Simulation summary

InGaS2 [P-6m2] by r²SCAN+D3(BJ) => calculated smallest direct gap 1.460 eV
RhNi2 [P-3m1] by PBE => net magnetic moment 0.7 μB per atom
Al2LuO6Y [No. 164] by PBE => lowest optical phonon at the zone centre (negative if imaginary) 92.96 cm⁻¹
HfPd2 [No. 139], biaxial ε∥ = +2.4%, (001) plane by PBE => lowest optical phonon at the zone centre (negative if imaginary) 117.8 cm⁻¹